DFT results

We ran r²SCAN+U on double perovskite MnNiNd₂O₆ and found that its me* (⊥ ab) is 1.4 m_e, its conduction-band effective mass along b is 1.6 m_e and its electron effective mass along the a axis is 2.1 m_e.

We ran r2SCAN on InBiO₃ (space group Pcca) and found that its electron effective mass along the a axis is 0.31 m_e, its conduction-band effective mass along c is 0.36 m_e and its conduction-band effective mass along b is 0.38 m_e.

When Ag₈GeTe₆ (space group P1) is calculated with r²SCAN+rVV10, the effective electron mass at 8° to the [101] direction is 0.21 m_e, the effective electron mass at 11° to the [1−1−1] direction is 0.40 m_e and the effective electron mass at 16° to the [110] direction is 0.55 m_e.

When Ba₂(ClO₂)₄·7H₂O (space group C2/c) is calculated with r²SCAN+rVV10, the conduction-band effective mass along c is 2.9 m_e, the conduction-band effective mass along the bc-plane normal is 24 m_e and the conduction-band effective mass along b is 42 m_e.

We ran r²SCAN+rVV10 on Ga₅AuTe₈ (space group P-42m) and found that its in-plane electron effective mass m*ab is 0.20 m_e and its conduction-band effective mass along c is 0.27 m_e.

When SmLa₂Rb₃S₆ (space group C2/m) is calculated with r²SCAN+rVV10, the conduction-band effective mass along b is 0.61 m_e, the me* at 6° from a is 0.62 m_e and the me* (6° from c*) is 0.69 m_e.

We ran r²SCAN+U+rVV10 on CrPbNaCl₆ (space group P-31c) and found that its in-plane electron effective mass m*ab is 6.9 m_e and its conduction-band effective mass along c is 3.9 m_e.

When SnZnRb₂Te₄ (space group I-42m) is calculated with r²SCAN+rVV10, the in-plane electron effective mass m*ab is 0.35 m_e and the conduction-band effective mass along c is 0.38 m_e.